DFT results

With r2SCAN, we obtain for an O atom (neighbours Zn at 1.95 Å (which has 4 O), Zn at 1.96 Å (3 O), Zn at 2.05 Å (3 O), In at 2.13 Å (5 O); 3.35 Å from the defect) at an O vacancy (charge 0; the missing O was bonded to 1 In and 2 Zn; nearest metals Zn at 1.6 Å, In at 1.8 Å, Zn at 2.1 Å, Zn at 3.8 Å and In at 4.0 Å) in reduced-density amorphous InGaZnO4 (ρ = 5.24 g cm⁻³) (remark: such values missed their lab check; a learned potential made the glass) a C_Q(¹⁷O) of -1.58 MHz and an asymmetry parameter η of the electric field gradient tensor of 0.40.